With HSEsol, we obtain for LaAl3Si3 (space group R-3) a crystallographic density Dx of 3.22 g/cm³ and a decomposition energy (negative if stable) of 102 meV/atom.
With r2SCAN+U, we obtain for Mn2Ga3CrO8 (space group R-3m) a crystallographic density Dx of 5.47 g/cm³ and a decomposition energy (negative if stable) of 1 meV/atom.
Calculations on cubic perovskite RbBiO3 (space group Pm-3m) with optB88-vdW yield a crystallographic density Dx of 7.11 g/cm³, a decomposition energy (negative if stable) of 67 meV/atom and a total density of states (TDOS) at EF of 0.60 per eV per atom.
With DFT (r2SCAN), we obtain for Re8RuOs (space group Amm2) a crystallographic density Dx of 20.40 g/cm³, a decomposition energy (negative if stable) of 12 meV/atom, a cohesive energy per atom of 7.51 eV/atom and a total density of states (TDOS) at EF of 0.78 per eV per atom.
With r2SCAN+rVV10, we obtain for MgHBr (space group C2/m) a crystallographic density Dx of 3.15 g/cm³ and a cohesive energy per atom of 2.79 eV/atom.
With DFT (r2SCAN), we obtain for Pd4Pt16As5Se11 (space group P1) a crystallographic density Dx of 11.85 g/cm³ and a cohesive energy per atom of 4.51 eV/atom.
Calculations on Rb2Tl2HgMn5Te8 (space group Pccm) with r2SCAN+rVV10 yield a crystallographic density Dx of 5.98 g/cm³, a decomposition energy (negative if stable) of 14 meV/atom and a cohesive energy per atom of 3.12 eV/atom.
Calculations on Ti3Nb2C3N2 (space group P6_3mc) with DFT (r2SCAN) yield a crystallographic density Dx of 6.32 g/cm³, a decomposition energy (negative if stable) of 27 meV/atom, a cohesive energy per atom of 7.16 eV/atom and a total density of states (TDOS) at EF of 0.30 per eV per atom.
Calculations on stibiocolumbite (NbSbO4) with r2SCAN+rVV10 yield a crystallographic density Dx of 5.77 g/cm³, a decomposition energy (negative if stable) of -37 meV/atom and a cohesive energy per atom of 5.81 eV/atom. Experiment gives it a density of 5.68 g/cm³ (stibiocolumbite, calculated from unit cell, X-ray).
Calculations on CaY3Te4 (space group Pm-3m) with DFT (PBEsol) yield a crystallographic density Dx of 5.95 g/cm³, a decomposition energy (negative if stable) of 37 meV/atom and a total density of states (TDOS) at EF of 0.50 per eV per atom.
Calculations on MgNi2Si (space group Fm-3m) with DFT (PBEsol) yield a crystallographic density Dx of 6.00 g/cm³, a decomposition energy (negative if stable) of 131 meV/atom and a total density of states (TDOS) at EF of 0.48 per eV per atom.
Calculations on CsInSb4 (space group C2) with r2SCAN+rVV10 yield a crystallographic density Dx of 5.06 g/cm³, a decomposition energy (negative if stable) of 36 meV/atom and a cohesive energy per atom of 2.72 eV/atom.
Calculations on Zr2BeBN (space group R3m) with DFT (PBEsol) yield a crystallographic density Dx of 6.27 g/cm³, a decomposition energy (negative if stable) of -8 meV/atom and a total density of states (TDOS) at EF of 0.11 per eV per atom.
Calculations on Ga8Te7Se5 (space group P1) with r2SCAN+rVV10 yield a crystallographic density Dx of 5.35 g/cm³.
With DFT (r2SCAN), we obtain for Ti4NbC3N2 (space group R3m) a crystallographic density Dx of 5.72 g/cm³, a decomposition energy (negative if stable) of 24 meV/atom, a cohesive energy per atom of 7.06 eV/atom and a total density of states (TDOS) at EF of 0.34 per eV per atom.
With DFT (r2SCAN), we obtain for Rh3Sn2Si (space group P-62m) a crystallographic density Dx of 8.67 g/cm³, a decomposition energy (negative if stable) of 143 meV/atom, a cohesive energy per atom of 5.07 eV/atom and a total density of states (TDOS) at EF of 0.27 per eV per atom.
Calculations on LaCu7O12 (space group Im-3) with r2SCAN+U yield a crystallographic density Dx of 6.62 g/cm³ and a decomposition energy (negative if stable) of 83 meV/atom.
Calculations on Tl5SrTiNbSe8 (space group Pc) with r2SCAN+rVV10 yield a crystallographic density Dx of 6.41 g/cm³, a decomposition energy (negative if stable) of 34 meV/atom and a cohesive energy per atom of 3.88 eV/atom.
Calculations on Ca2CuTeO6 (space group P21/c) with r2SCAN+U yield a crystallographic density Dx of 5.19 g/cm³.
Calculations on scheelite-type strontium molybdate(VI) (space group I4_1/a) with r2SCAN+U yield a crystallographic density Dx of 4.68 g/cm³ and a decomposition energy (negative if stable) of -251 meV/atom. In experiments on it, the density is 4.662 g/cm³ (298 K).
Calculations on Pt2InTe3 (space group P-3m1) with r2SCAN+rVV10 yield a crystallographic density Dx of 9.91 g/cm³, a decomposition energy (negative if stable) of 1 meV/atom, a cohesive energy per atom of 4.22 eV/atom and a total density of states (TDOS) at EF of 0.26 per eV per atom.
Calculations on Na4Zn3V3O12Cl (space group R3c) with DFT (r2SCAN) yield a crystallographic density Dx of 3.17 g/cm³, a decomposition energy (negative if stable) of 78 meV/atom and a cohesive energy per atom of 4.69 eV/atom.
Calculations on WO3 (tungstia) (space group P2_1/c) with r2SCAN+U yield a crystallographic density Dx of 7.27 g/cm³ and a decomposition energy (negative if stable) of -57 meV/atom. In experiments on WO3 (triclinic, P-1), the density is 7.27 g/cm³ (calculated from X-ray cell, X-ray powder diffraction).
Calculations on Ca3LaO4 (space group Pm-3m) with DFT (r2SCAN) yield a crystallographic density Dx of 4.53 g/cm³, a decomposition energy (negative if stable) of 102 meV/atom, a cohesive energy per atom of 5.77 eV/atom and a total density of states (TDOS) at EF of 0.20 per eV per atom.